Crystal, Space group, Theory, Remark, Result
LiAuI₄, P2₁/c, PBE+D3(BJ), -, mean electron effective mass 0.61 electron masses
GaSb₃SeTe₅, Pm, PET-OMat-S+D3(BJ) (machine-learned potential), -, formation energy -0.17 eV per atom
Ga₈N₅As₃, P3m1, rev-vdW-DF2, -, density of states within about 0.4 eV of the Fermi level 0.200 states/eV per atom
In₄AlN₂Sb₃, R3m, r2SCAN meta-GGA, -, formation energy 0.16 eV per atom
Hg₂SnS₂Te, Imm2, DFT (PBE), -, density of states within about 0.2 eV of the Fermi level 0.314 states/eV per atom
zinc orthostannate, Pbam, rigid-ion Morse (force field), -, volume 11.4 Å³ per atom
Sc₄AlN₅, I4/mmm, r2SCAN meta-GGA, without LO-TO splitting, highest zone-center phonon frequency 795 cm⁻¹
Ga₃AsSb₂, P3m1, revPBE, -, volume 29.2 Å³ per atom